Within r2SCAN+rVV10, La₂CoC [Immm, orthorhombic] is found to have a worst-axis ρ_0λ of 133 ×10⁻¹⁶ Ω m².
TiPd₄Pt [C2/m, monoclinic] was studied in r2SCAN meta-GGA, where its worst-axis ρ_0λ equals 12.7 ×10⁻¹⁶ Ω m².
Within r2SCAN meta-GGA, Hf3NiPd2Al3 [P-62m] is found to have a worst-axis ρ_0λ of 209 ×10⁻¹⁶ Ω m².
Within r2SCAN meta-GGA, LaMgPd [P-62m] is found to have a worst-axis ρ_0λ of 25.1 ×10⁻¹⁶ Ω m².
Within r2SCAN meta-GGA, Sr₄Cu₃Al [Pmm2, orthorhombic] is found to have a worst-axis ρ_0λ of 50.8 ×10⁻¹⁶ Ω m².
Within r2SCAN meta-GGA, Fe14GaSi [P4/mmm] is found to have a worst-axis ρ_0λ of 21.8 ×10⁻¹⁶ Ω m² and a current spin polarization of 56 %.
La₃SeS₃ [R3̄, rhombohedral] was studied in r2SCAN+rVV10, where its worst-axis ρ_0λ equals 45.5 ×10⁻¹⁶ Ω m².
Within r2SCAN meta-GGA, Mo2Co3Ir3 [Amm2] is found to have a worst-axis ρ_0λ of 24.1 ×10⁻¹⁶ Ω m².
Within r2SCAN meta-GGA, CaAu6In [Amm2] is found to have a worst-axis ρ_0λ of 15.6 ×10⁻¹⁶ Ω m².
Within r2SCAN meta-GGA, CaPd2Al4 [P42/mnm] is found to have a worst-axis ρ_0λ of 15.1 ×10⁻¹⁶ Ω m².
BaCu₅Ga₇ [Imm2, orthorhombic] was studied in r2SCAN meta-GGA, where its worst-axis ρ_0λ equals 17.4 ×10⁻¹⁶ Ω m².
Sc₂VAuN [P4/mmm, tetragonal] was studied in r2SCAN meta-GGA, where its worst-axis ρ_0λ equals 36.4 ×10⁻¹⁶ Ω m².
Within r2SCAN meta-GGA, Sc6As5Te [C2/m] is found to have a worst-axis ρ_0λ of 33.4 ×10⁻¹⁶ Ω m².
YMg₂Pt₉ [P4/mmm, tetragonal] was studied in r2SCAN meta-GGA, where its worst-axis ρ_0λ equals 17.6 ×10⁻¹⁶ Ω m².
Ag₁₅AuIn₄ [P4/mmm, tetragonal] was studied in r2SCAN meta-GGA, where its worst-axis ρ_0λ equals 12.7 ×10⁻¹⁶ Ω m².
Within r2SCAN meta-GGA, Mg7In2Ga2 [C2/m] is found to have a worst-axis ρ_0λ of 18.1 ×10⁻¹⁶ Ω m².